Calculated properties

1. 2H-NbS<sub>2</sub>, biaxially strained by +2.4% in the (0001) plane: rev-vdW-DF2 lowest optical phonon frequency at Γ (imaginary shown as negative) 37.83 cm⁻¹
2. tetragonal AuCaRuSi<sub>2</sub> (I-4m2): WC density of electronic states g(E) within roughly 0.2 eV on either side of the Fermi level 0.501 states/eV per atom
3. trigonal Bi<sub>2</sub>CsRbZn<sub>2</sub> (P-3m1): PBEsol+D3(BJ) formation energy per atom -0.23 eV per atom
4. hexagonal Ge<sub>3</sub>Si<sub>2</sub>Sr<sub>3</sub>Zn (P-62m): HSE06 (remark: doubtful: it includes the strain energy of another functional's geometry) formation energy per atom -0.25 eV per atom
5. cubic CaIr<sub>4</sub>Y (F-43m): PET-OMat-S (machine-learned potential) aggregate compressional wave velocity V<sub>P</sub> 4.450 km/s, aggregate shear-wave velocity V<sub>S</sub> 2.255 km/s, Debye temperature from elastic constants 286.4 K
6. Mg3RhGa2 (Immm), +2% uniaxial strain along [100]: PBEsol+DMFT largest lasting magnetic moment of any d shell in the paramagnetic regime 0.062 μ_B, maximum short-time (τ = 0) d-shell moment 1.048 μ_B, quasiparticle mass renormalization 1.039
7. tetragonal AsGa<sub>5</sub>P<sub>2</sub>Sb<sub>2</sub> (I-4m2): HSE06 calculated direct gap E<sub>g</sub>,dir 1.025 eV, hole effective mass (harmonic mean over directions) 0.152 m0
8. cubic Cu<sub>3</sub>Ta (Pm-3m): HSE06 (remark: without LO-TO splitting) highest phonon wavenumber at q = 0 (without LO–TO splitting) 147 cm⁻¹
9. tetragonal Ge<sub>2</sub>Si (I-4m2): vdW-DF-cx calculated band-gap energy 0.55 eV
10. tetragonal Al<sub>2</sub>EuNiZn (I4mm): PBEsol+SOC density of electronic states g(E) within roughly 0.2 eV on either side of the Fermi level 1.361 states/eV per atom, largest atomic spin magnetic moment 6.398 μ_B, magnitude of the largest atomic orbital magnetic moment 0.536 μ_B
11. cubic Cu<sub>3</sub>Pt (Pm-3m): HSE06 density of electronic states g(E) within roughly 0.2 eV on either side of the Fermi level 0.285 states/eV per atom, average Fermi velocity 8.385 10⁵ m/s
12. CoNiAl2 (Cm), on the lattice of PtNiAl2: r²SCAN calculated band-gap energy 0.00 eV
13. cubic Al<sub>2</sub>RuTi (Fm-3m): HSE06 density of electronic states g(E) within roughly 0.2 eV on either side of the Fermi level 0.803 states/eV per atom, spin polarization near the Fermi level 80.05 %, largest atomic spin magnetic moment 0.389 μ_B
14. MoPd2Ir (Cmcm): PBEsol bulk modulus K 273 GPa
15. monoclinic GeHfO<sub>8</sub>Sn<sub>2</sub> (C2/m): LDA hole effective mass (harmonic mean over directions) 1.627 m0
16. tetragonal AlNbO<sub>4</sub> (I-4m2), biaxially strained by -2% in the (001) plane: PBEsol V/N 11.2 A^3/atom
17. LaNi2Ga2 (I4/mmm), on the lattice of LaAg2Ga2: r²SCAN average distance from each atom to its closest neighbor 2.641 angstrom, average Ni-site bond length (4 nearest neighbors) 2.440 angstrom
18. tetragonal CuIn<sub>3</sub>Sb<sub>2</sub>Te<sub>2</sub> (P-4m2): r²SCAN V/N 32.8 A^3/atom
19. CaLaRu2Sn2 (P4mm): LDA density of electronic states g(E) within roughly 0.2 eV on either side of the Fermi level 0.663 states/eV per atom
20. tetragonal ordered Mg<sub>0.4</sub>Cd<sub>0.6</sub>Se (I-4m2): r²SCAN V/N 27.8 A^3/atom
21. rhombohedral Au<sub>3</sub>Bi<sub>2</sub>CsRb<sub>2</sub> (R-3m): LDA calculated direct gap E<sub>g</sub>,dir 0.737 eV
22. tetragonal Fe<sub>2</sub>PdPt (P4/mmm), biaxially strained by +2.4% in the (001) plane: vdW-DF density of electronic states g(E) within roughly 0.2 eV on either side of the Fermi level 0.791 states/eV per atom, average Fermi velocity 3.762 10⁵ m/s, spin polarization near the Fermi level -65.79 %, largest atomic spin magnetic moment 2.988 μ_B
23. hexagonal AcHNaSb (P-6m2): HSE06 conduction-band effective mass 0.25 m0
24. orthorhombic CsFrH<sub>4</sub>Pt<sub>2</sub>Rb<sub>2</sub> (Amm2): r²SCAN V/N 25.3 A^3/atom
25. orthorhombic Ni<sub>2</sub>Sc<sub>2</sub>Sn (Immm): r²SCAN (remark: without LO-TO splitting) highest phonon wavenumber at q = 0 (without LO–TO splitting) 252 cm⁻¹
26. TiAs2O6Cl2 (P-3): SevenNet-l3i5+D3(BJ) (machine-learned potential) V/N 19.7 A^3/atom
27. Ga6AlSb7 (I-4m2): r²SCAN V/N 28.9 A^3/atom
28. orthorhombic MoRh<sub>3</sub>Ru<sub>3</sub>W (Amm2): r²SCAN D<sub>calc</sub> 13.24 g/cm^3, average distance from each atom to its closest neighbor 2.673 angstrom, lattice constant a 4.338 angstrom, lattice parameter b 5.454 angstrom, lattice constant c 9.457 angstrom, average Rh-site bond length (12 nearest neighbors) 2.704 angstrom
29. orthorhombic HgSeSn (Cmme), under an applied pressure of 3 GPa: AM05 calculated band-gap energy 0.00 eV
30. rhombohedral Al<sub>3</sub>O<sub>8</sub>ScZn<sub>2</sub> (R-3m): HSE06 V/N 10.0 A^3/atom
31. CsLiZrF6 (P312): PET-MAD-S 1.6 (machine-learned potential) formation energy per atom -3.69 eV per atom
32. Y4Au3Li (P4/mmm): LDA density of electronic states g(E) within roughly 0.2 eV on either side of the Fermi level 0.691 states/eV per atom